DFT results

r2SCAN gives Cr on Sn's site in rutile SnO2 (P42/mnm) (in its lowest form at each charge) (remark: not checked against measurements) an Ω_rel at q = 0 of -8.0 Å3.

r2SCAN predicts that gold at a substitutional site next to boron at a substitutional site in diamond cubic silicon (Fd3̄m) (in its lowest form at each charge) (remark: the spin is unsure) has an Ω_rel at q = 0 of -15.5 Å3, a minimum dE_f/dε over defect orientations for biaxial tensile strain in the (001) plane, charge state 0 of 45 meV/%, a max. slope of formation energy vs. (001) biaxial tensile strain across orientational variants of the defect, charge 0 of 267 meV/%, a rate of change of the formation energy with uniaxial-stress tensile strain along [110], q = 0, lowest value over orientations of -9 meV/% and a maximum ∂E_form/∂ε over orientations, uniaxial tension along [110] with lateral relaxation, charge state 0 of 134 meV/%.

HSE06 gives P on Ge's site next to a vacancy of Ge in diamond-cubic Ge (Fd-3m) (in its lowest form at each charge) an Ω_rel at q = 0 of -20.7 Å3, a minimum dE_f/dε over defect orientations for biaxial tensile strain in the (001) plane, charge state 0 of 88 meV/%, a max. slope of formation energy vs. (001) biaxial tensile strain across orientational variants of the defect, charge 0 of 190 meV/%, a rate of change of the formation energy with uniaxial-stress tensile strain along [110], q = 0, lowest value over orientations of 0 meV/% and a maximum ∂E_form/∂ε over orientations, uniaxial tension along [110] with lateral relaxation, charge state 0 of 186 meV/%.

DD-r2SCAN gives a silicon atom occupying an indium lattice site next to a zinc atom occupying a gallium lattice site in CuAu-I ordered GaInAs₂ (an ordered alloy, in its lowest form at each charge) (remark: not checked against measurements) an Ω_rel at q = 0 of -15.7 Å3, a rate of change of formation energy with (001) in-plane biaxial tensile strain at charge 0 of 44 meV/% and a change in defect formation energy per % tensile strain, uniaxial stress along tetragonal [100], in charge state 0 of 22 meV/%.

r2SCAN gives interstitial O next to a vacancy of Al in Al6Re (Cmcm) (vacancy on the 8f Al site, in a hole beside the vacant site) a ΔV_rel, 224-site supercell of 2.5 Å3, a separation between the defect atom and its nearest Al neighbour of 1.86 angstrom and an offset of the O atom from the centre of the vacant lattice site of 3.09 angstrom.

HSE06 predicts that a magnesium atom occupying a silicon lattice site next to a scandium atom occupying a silicon lattice site in 4H-silicon carbide (P6₃mc) (in its lowest form at each charge) (remark: the spin is unsure; not checked against measurements) has a relaxation volume in charge state +1 with the Fermi level at the valence band maximum of 16.8 Å3, a relaxation volume for q = +1, E_F at the CBM of 17.2 Å3, a sensitivity of the defect formation energy to biaxial tensile strain in the (001) plane, charge state +1, electron chemical potential at the VBM of -544 meV/%, a lowest slope of formation energy vs. tensile strain among defect orientations, uniaxial stress along [100], charge +1, Fermi level at the valence band maximum of -218 meV/% and a maximum strain derivative of the defect formation energy over orientations, uniaxial tension along [100], charge state +1, Fermi level at the VBM of -214 meV/%.

DD-r2SCAN gives a lanthanum atom occupying a hafnium lattice site next to a hydrogen interstitial defect in zircon-type hafnium silicate (in its lowest form at each charge) (remark: not checked against measurements) a relaxation volume in charge state +1 with the Fermi level at the valence band maximum of 18.9 Å3 and a relaxation volume for q = +1, E_F at the CBM of 22.8 Å3.

DD-r2SCAN gives Ta on Hf's site next to Y on Hf's site in HfO2 (Pca21) (in its lowest form at each charge) (remark: not checked against measurements) a relaxation volume in charge state -1 with the Fermi level at the valence band maximum of 6.2 Å3 and a relaxation volume for q = -1, E_F at the CBM of 4.4 Å3.

HSE06 predicts that a nitrogen atom occupying an oxygen lattice site next to a silicon atom occupying a lanthanum lattice site in A-lanthana (in its lowest form at each charge) (remark: not checked against measurements) has an Ω_rel at q = 0 of -1.5 Å3, a rate of change of formation energy with (001) in-plane biaxial tensile strain at charge 0 of 212 meV/%, a rate of change of the formation energy with uniaxial-stress tensile strain along [100], q = 0, lowest value over orientations of 27 meV/% and a maximum ∂E_form/∂ε over orientations, uniaxial tension along [100] with lateral relaxation, charge state 0 of 40 meV/%.

r2SCAN gives a bismuth atom occupying an yttrium lattice site in cubic yttria (Ia3̄) (in its lowest form at each charge) (remark: not checked against measurements) an Ω_rel at q = 0 of 5.1 Å3, a rate of change of formation energy with (001) in-plane biaxial tensile strain at charge 0 of -47 meV/%, a rate of change of the formation energy with uniaxial-stress tensile strain along [110], q = 0, lowest value over orientations of -22 meV/% and a maximum ∂E_form/∂ε over orientations, uniaxial tension along [110] with lateral relaxation, charge state 0 of -16 meV/%.

HSE06 gives Mg on Hf's site next to Ti on Hf's site in HfZrO4 (Pc) (an ordered alloy, in its lowest form at each charge) (remark: not checked against measurements) a relaxation volume in charge state -2 with the Fermi level at the valence band maximum of -0.5 Å3, a relaxation volume for q = -2, E_F at the CBM of -4.0 Å3, a sensitivity of the defect formation energy to biaxial tensile strain in the (001) plane, charge state -2, electron chemical potential at the VBM of 27 meV/% and a formation energy change per unit tensile strain under [100] uniaxial stress, q = -2, E_F at the valence band maximum of 23 meV/%.

r2SCAN gives C on Al's site next to Zn on Al's site in α-Al2O3 (R-3c) (in its lowest form at each charge) (remark: not checked against measurements) a relaxation volume in charge state -1 with the Fermi level at the valence band maximum of 4.9 Å3 and a relaxation volume for q = -1, E_F at the CBM of -3.1 Å3.

r2SCAN predicts that interstitial sulfur diffusion in Al₃Ru₂ (I4/mmm) (at the highest saddle for diffusion in three dimensions, S next to 2 Al and 3 Ru) (remark: rough, from a coarse k-mesh) has a V_rel of 24.0 Å3.

HSE06 gives a zinc divacancy in ZnTe (zinc telluride) (F4̄3m) (in its lowest form at each charge) (remark: the pair may not be bound; not checked against measurements) a relaxation volume in charge state -3 with the Fermi level at the valence band maximum of -28.0 Å3, a relaxation volume for q = -3, E_F at the CBM of -80.6 Å3, a lower bound over defect orientations of the formation energy change per unit tensile biaxial strain in the (001) plane, charge -3, Fermi level at VBM of 69 meV/%, a maximum dE_f/dε over defect orientations for biaxial tensile strain in the (001) plane, q = -3, E_F at the VBM of 94 meV/%, a lowest slope of formation energy vs. tensile strain among defect orientations, uniaxial stress along [110], charge -3, Fermi level at the valence band maximum of 25 meV/% and a maximum strain derivative of the defect formation energy over orientations, uniaxial tension along [110], charge state -3, Fermi level at the VBM of 68 meV/%.

DD-r2SCAN predicts that an aluminum atom occupying a scandium lattice site next to a vacant scandium site in cubic scandia (in its lowest form at each charge) (remark: not checked against measurements) has an Ω_rel at q = 0 of -4.9 Å3.

HSE06 predicts that Ga on Ge's site next to Si on Ge's site in rutile GeO2 (P42/mnm) (in its lowest form at each charge) (remark: not checked against measurements) has an Ω_rel at q = 0 of -0.7 Å3.

r2SCAN predicts that a nitrogen atom occupying an oxygen lattice site next to a sodium atom occupying a zinc lattice site in wurtzite zinc oxide (in its lowest form at each charge) (remark: not checked against measurements) has a relaxation volume in charge state +2 with the Fermi level at the valence band maximum of 25.2 Å3, a relaxation volume for q = +2, E_F at the CBM of 28.5 Å3, a sensitivity of the defect formation energy to biaxial tensile strain in the (001) plane, charge state +2, electron chemical potential at the VBM of -272 meV/%, a lowest slope of formation energy vs. tensile strain among defect orientations, uniaxial stress along [100], charge +2, Fermi level at the valence band maximum of -100 meV/% and a maximum strain derivative of the defect formation energy over orientations, uniaxial tension along [100], charge state +2, Fermi level at the VBM of -51 meV/%.

HSE06 predicts that a germanium atom occupying a zirconium lattice site next to a lanthanum atom occupying a zirconium lattice site in monoclinic zirconium dioxide (P2₁/c) (in its lowest form at each charge) (remark: not checked against measurements) has a relaxation volume in charge state -1 with the Fermi level at the valence band maximum of 8.6 Å3, a relaxation volume for q = -1, E_F at the CBM of 9.2 Å3, a sensitivity of the defect formation energy to biaxial tensile strain in the (001) plane, charge state -1, electron chemical potential at the VBM of -73 meV/% and a formation energy change per unit tensile strain under [100] uniaxial stress, q = -1, E_F at the valence band maximum of -82 meV/%.

r2SCAN gives an arsenic atom occupying a silicon lattice site next to a gallium atom occupying a silicon lattice site in low quartz (silica) (in its lowest form at each charge) (remark: the pair may not be bound; not checked against measurements) a relaxation volume in charge state -2 with the Fermi level at the valence band maximum of 24.7 Å3, a relaxation volume for q = -2, E_F at the CBM of -5.1 Å3, a sensitivity of the defect formation energy to biaxial tensile strain in the (001) plane, charge state -2, electron chemical potential at the VBM of -67 meV/%, a lowest slope of formation energy vs. tensile strain among defect orientations, uniaxial stress along [100], charge -2, Fermi level at the valence band maximum of -46 meV/% and a maximum strain derivative of the defect formation energy over orientations, uniaxial tension along [100], charge state -2, Fermi level at the VBM of -6 meV/%.

HSE06 gives Ga on Al's site next to S on N's site in wurtzite AlN (P63mc) (in its lowest form at each charge) (remark: not checked against measurements) a relaxation volume in charge state +1 with the Fermi level at the valence band maximum of 13.8 Å3, a relaxation volume for q = +1, E_F at the CBM of 20.8 Å3, a sensitivity of the defect formation energy to biaxial tensile strain in the (001) plane, charge state +1, electron chemical potential at the VBM of -162 meV/%, a lowest slope of formation energy vs. tensile strain among defect orientations, uniaxial stress along [100], charge +1, Fermi level at the valence band maximum of -62 meV/% and a maximum strain derivative of the defect formation energy over orientations, uniaxial tension along [100], charge state +1, Fermi level at the VBM of -55 meV/%.

DD-r2SCAN predicts that a silicon atom occupying an arsenic lattice site next to a vacant gallium site in zincblende gallium arsenide (F4̄3m) (in its lowest form at each charge) has a relaxation volume in charge state -2 with the Fermi level at the valence band maximum of -13.3 Å3, a relaxation volume for q = -2, E_F at the CBM of -49.8 Å3, a sensitivity of the defect formation energy to biaxial tensile strain in the (001) plane, charge state -2, electron chemical potential at the VBM of 71 meV/%, a lowest slope of formation energy vs. tensile strain among defect orientations, uniaxial stress along [110], charge -2, Fermi level at the valence band maximum of -3 meV/% and a maximum strain derivative of the defect formation energy over orientations, uniaxial tension along [110], charge state -2, Fermi level at the VBM of 74 meV/%.

DD-r2SCAN predicts that a hafnium atom occupying a gallium lattice site next to an oxygen self-interstitial in beta-gallium(III) oxide (C2/m) (in its lowest form at each charge) (remark: not checked against measurements) has a relaxation volume in charge state -1 with the Fermi level at the valence band maximum of 18.0 Å3, a relaxation volume for q = -1, E_F at the CBM of 10.8 Å3, a sensitivity of the defect formation energy to biaxial tensile strain in the (001) plane, charge state -1, electron chemical potential at the VBM of -328 meV/% and a formation energy change per unit tensile strain under [100] uniaxial stress, q = -1, E_F at the valence band maximum of -54 meV/%.

HSE06 predicts that a niobium atom occupying an indium lattice site in zincblende indium phosphide (in its lowest form at each charge) has a relaxation volume in charge state +1 with the Fermi level at the valence band maximum of -2.7 Å3, a relaxation volume for q = +1, E_F at the CBM of 11.5 Å3, a lower bound over defect orientations of the formation energy change per unit tensile biaxial strain in the (001) plane, charge +1, Fermi level at VBM of 4 meV/%, a maximum dE_f/dε over defect orientations for biaxial tensile strain in the (001) plane, q = +1, E_F at the VBM of 24 meV/%, a lowest slope of formation energy vs. tensile strain among defect orientations, uniaxial stress along [110], charge +1, Fermi level at the valence band maximum of 2 meV/% and a maximum strain derivative of the defect formation energy over orientations, uniaxial tension along [110], charge state +1, Fermi level at the VBM of 12 meV/%.

r2SCAN gives interstitial F in Ti2AlN (P63/mmc) (most stable site, F next to 3 Al and 2 Ti) (remark: rough, from a coarse k-mesh) a V_rel of 4.1 Å3.